DFT results

## Ba2LaCu3O7 (Pmmm)
DFT (PBEsol) results
V/N: 13.5 Å³ per atom